With harmonic transition-state theory on rev-vdW-DF2, we obtain for the bond scission of adsorbed BH₂OH that gives BHOH* and H* on molybdenum (111) (remark: this method missed its lab check on barriers) a lg(k_fwd/s⁻¹) at 200 °C of 12.0, a lg(k_fwd/s⁻¹) at 300 °C of 12.2, a lg(k_fwd/s⁻¹) at 400 °C of 12.4, a log10(k_rev/s⁻¹) at 300 °C, per site at unit coverages of 9.4 and a log10 of the reactive sticking coefficient at 300 °C of 0.0.

With harmonic transition-state theory on RPBE//rev-vdW-DF2, we obtain for the transfer of one oxygen atom from adsorbed IrO(acac) to the Ir(111) surface to leave adsorbed Ir(acac) (acac: acetylacetonate) a lg(k_fwd/s⁻¹) at 200 °C of 8.2, a lg(k_fwd/s⁻¹) at 300 °C of 8.8, a lg(k_fwd/s⁻¹) at 400 °C of 9.4 and a log10(k_rev/s⁻¹) at 300 °C, per site at unit coverages of 13.1.

With harmonic transition-state theory on RPBE//rev-vdW-DF2, we obtain for the reaction cyclo[CCHCHCHCH]* → cyclo[CCCHCHCH]* + H* on Ni/Si-terminated NiSi(111) precovered with 13.0 Si per nm² (surface cell area 1.16 nm²) a lg(k_fwd/s⁻¹) at 200 °C of 1.8, a lg(k_fwd/s⁻¹) at 300 °C of 3.8, a lg(k_fwd/s⁻¹) at 400 °C of 5.2 and a log10(k_rev/s⁻¹) at 300 °C, per site at unit coverages of -0.4.

Calculations on the reaction Mo((CH3)3CN)2(N(CH3)2)2* → Mo((CH3)3CN)(N(CH3)2)2* + (CH3)3CN* on Si-terminated tetragonal MoSi2(112) with harmonic transition-state theory on rev-vdW-DF2 (remark: this method missed its lab check on barriers; only an estimate, as no saddle converged) yield a lg(k_fwd/s⁻¹) at 200 °C of -5.8, a lg(k_fwd/s⁻¹) at 300 °C of -2.6, a lg(k_fwd/s⁻¹) at 400 °C of -0.4, a log10(k_rev/s⁻¹) at 300 °C, per site at unit coverages of -18.3 and a log10 of the reactive sticking coefficient at 300 °C of -0.1.

With harmonic transition-state theory on r2SCAN+rVV10//rev-vdW-DF2, we obtain for the reaction Al(Me-amd)(CH3)* → Al(Me-amd)* + CH3* on Rh(111) (Me-amd: N,N'-dimethylacetamidinate) (remark: the same calculation in rev-vdW-DF2 missed its lab check on barriers; no saddle, as the path falls straight to the products; the slab's lower magnetic state isn't used) a lg(k_fwd/s⁻¹) at 200 °C of 6.7, a lg(k_fwd/s⁻¹) at 300 °C of 8.3, a lg(k_fwd/s⁻¹) at 400 °C of 9.4 and a log10(k_rev/s⁻¹) at 300 °C, per site at unit coverages of 9.1.

Calculations on the reaction C2H4* + O* → CH2CH* + OH* on Ru(10-15) with harmonic transition-state theory on RPBE//rev-vdW-DF2 yield a lg(kf/s⁻¹) at 200 °C, site-normalised, unit coverages of -3.5, a lg(kf/s⁻¹) at 300 °C, site-normalised, unit coverages of -0.5, a lg(kf/s⁻¹) at 400 °C, site-normalised, unit coverages of 1.5 and a log10(k_rev/s⁻¹) at 300 °C, per site at unit coverages of 4.3.

Calculations on the reaction Si2Cl6* → 2 SiCl3* on Si-terminated C54-TiSi2(111) with harmonic transition-state theory on optB88-vdW//rev-vdW-DF2 (remark: the same calculation in rev-vdW-DF2 missed its lab check on barriers; only an estimate, as no saddle converged) yield a lg(k_fwd/s⁻¹) at 200 °C of 4.5, a lg(k_fwd/s⁻¹) at 300 °C of 6.1, a lg(k_fwd/s⁻¹) at 400 °C of 7.2, a log10(k_rev/s⁻¹) at 300 °C, per site at unit coverages of -4.2 and a log10 of the reactive sticking coefficient at 300 °C of -5.7.

With harmonic transition-state theory on optB88-vdW//rev-vdW-DF2, we obtain for the reaction Ni(Me-amd)2* → Ni(CH3NC(CH3)NCH2)(Me-amd)* + H* on Ni-terminated δ-Ni2Si(100) (axes b < a < c) (Me-amd: N,N'-dimethylacetamidinate) (remark: the same calculation in rev-vdW-DF2 missed its lab check on barriers) a lg(k_fwd/s⁻¹) at 200 °C of 4.9, a lg(k_fwd/s⁻¹) at 300 °C of 6.3, a lg(k_fwd/s⁻¹) at 400 °C of 7.3, a log10(k_rev/s⁻¹) at 300 °C, per site at unit coverages of 7.4 and a log10 of the reactive sticking coefficient at 300 °C of 0.0.

With harmonic transition-state theory on r2SCAN+rVV10//rev-vdW-DF2, we obtain for transfer of one H atom from adsorbed cyclo[C(CH₂CH₃)(SiH)CHCHCHCH] to the surface, giving cyclo[C(CH₂CH₃)(Si)CHCHCHCH]*, on the silicon-terminated (111) facet of NiSi₂ (remark: the same calculation in rev-vdW-DF2 missed its lab check on barriers) a lg(k_fwd/s⁻¹) at 200 °C of 3.9, a lg(k_fwd/s⁻¹) at 300 °C of 5.7, a lg(k_fwd/s⁻¹) at 400 °C of 7.0 and a log10(k_rev/s⁻¹) at 300 °C, per site at unit coverages of 6.5.

Calculations on RuCl₂(CO)₃(a) → RuCl₂(CO)₂(a) + CO(a) at the Al-terminated RuAl(100) surface with harmonic transition-state theory on rev-vdW-DF2 (remark: this method missed its lab check on barriers; it probably has a faster way to split) yield a lg(k_fwd/s⁻¹) at 200 °C of 4.1, a lg(k_fwd/s⁻¹) at 300 °C of 5.4, a lg(k_fwd/s⁻¹) at 400 °C of 6.3, a log10(k_rev/s⁻¹) at 300 °C, per site at unit coverages of 4.2 and a log10 of the reactive sticking coefficient at 300 °C of 0.0.

With harmonic transition-state theory on RPBE//rev-vdW-DF2, we obtain for bond scission in CH₂C(C)NH₂* to give CH₂CC* and NH₂* on a β-Mo₂N(001) slab terminated by Mo and N atoms (remark: the program warned about an electronic state) a lg(k_fwd/s⁻¹) at 200 °C of 3.7, a lg(k_fwd/s⁻¹) at 300 °C of 5.5, a lg(k_fwd/s⁻¹) at 400 °C of 6.8 and a log10(k_rev/s⁻¹) at 300 °C, per site at unit coverages of 1.2.

Calculations on the reaction SiHN(CH3)2* → N(CH3)2* + SiH* on Si-terminated IrSi(011) (axes b < a < c) with harmonic transition-state theory on optB88-vdW//rev-vdW-DF2 (remark: the same calculation in rev-vdW-DF2 missed its lab check on barriers) yield a lg(k_fwd/s⁻¹) at 200 °C of 5.8, a lg(k_fwd/s⁻¹) at 300 °C of 7.2, a lg(k_fwd/s⁻¹) at 400 °C of 8.2 and a log10(k_rev/s⁻¹) at 300 °C, per site at unit coverages of 10.9.